- Ru4FeGa5 in P4/mmm, (110) surface, 4.2 Å film: PBEsol+DMFT largest lasting magnetic moment of any d shell in the paramagnetic regime 2.087 μ_B, maximum instantaneous local moment of a d shell 2.468 μ_B
- IrCuS3 in C2/m, #12: PBEsol+DMFT largest lasting magnetic moment of any d shell in the paramagnetic regime 0.000 μ_B, maximum instantaneous local moment of a d shell 0.286 μ_B, QP mass enhancement 1.000
- FeSb2O6 in P4_2/mnm, #136, neutral Fe monovacancy, 36-atom cell: PBEsol+DMFT largest lasting magnetic moment of any d shell in the paramagnetic regime 4.781 μ_B, maximum instantaneous local moment of a d shell 4.802 μ_B
- L10 CoPt in P4/mmm, Si substituting for Pt, 1 in 16: PBEsol+DMFT largest lasting magnetic moment of any d shell in the paramagnetic regime 1.397 μ_B, maximum instantaneous local moment of a d shell 1.845 μ_B
- MnNi3Zn2 in P-3m1: PBEsol+DMFT largest lasting magnetic moment of any d shell in the paramagnetic regime 3.454 μ_B, maximum instantaneous local moment of a d shell 3.611 μ_B
- geikielite (magnesium titanate), Cu at the Ti position, 1 in 14: PBEsol+DMFT largest lasting magnetic moment of any d shell in the paramagnetic regime 0.516 μ_B, maximum instantaneous local moment of a d shell 0.994 μ_B
- MgGeAs2 in I-42d, Cu substituting for Ge, 1 in 10: PBEsol+DMFT largest lasting magnetic moment of any d shell in the paramagnetic regime 0.011 μ_B, maximum instantaneous local moment of a d shell 0.299 μ_B
- PdAu3 in P6_3/mmc, #194, Li at the Pd position, 1 in 6: PBEsol+DMFT largest lasting magnetic moment of any d shell in the paramagnetic regime 0.012 μ_B, maximum instantaneous local moment of a d shell 0.622 μ_B
- YPdNiIn in F-43m, #216: PBEsol+DMFT largest lasting magnetic moment of any d shell in the paramagnetic regime 0.121 μ_B, maximum instantaneous local moment of a d shell 0.991 μ_B, QP mass enhancement 1.247
- La2HfRuAs2O2 in P-4m2, #115: PBEsol+DMFT largest lasting magnetic moment of any d shell in the paramagnetic regime 0.196 μ_B, maximum instantaneous local moment of a d shell 1.528 μ_B, QP mass enhancement 1.173
- Fe2Co2PtNi in P-3m1, #164: PBEsol+DMFT largest lasting magnetic moment of any d shell in the paramagnetic regime 2.446 μ_B, maximum instantaneous local moment of a d shell 2.706 μ_B
- ScZrRh2 in Fm-3m, #225: PBEsol+DMFT largest lasting magnetic moment of any d shell in the paramagnetic regime 0.069 μ_B, maximum instantaneous local moment of a d shell 1.208 μ_B, QP mass enhancement 1.069